## sample 14 of the contact of amorphous Ti₀.₅₀Si₀.₅₀ on silicon with Si replaced by As at plane 5, site 4 (4 Si neighbours)
HSE06 + SOC results
segregation energy with respect to a bulk site: -0.32 eV
ΔΦBn: -0.702 eV

## sample 22 of the contact of amorphous Ti₀.₅₀Si₀.₅₀ on silicon with Si replaced by B at plane 3, site 2 (4 Si neighbours)
HSE06 (unrelaxed) results
segregation energy with respect to a bulk site: -0.57 eV
ΔΦBn: 0.820 eV